Simulation summary

Crystal, System, Theory, Remark, NQCC C_Q for ¹⁷O [MHz]
amorphous InGaZnO4 of low density (5.53 g/cm³), "O atom (bonded to 1 In, 1 Ga and 2 Zn; 3.38 Å from the defect) at an O vacancy holding two H (charge 0; as two H on metals; the missing O was bonded to 2 In, 1 Ga and 1 Zn; nearest metals Ga at 1.7 Å, Zn at 2.1 Å, In at 2.5 Å, In at 2.8 Å and Ga at 2.9 Å)", LAK on r²SCAN geometries, such values missed their lab check; a learned potential made the glass, 3.56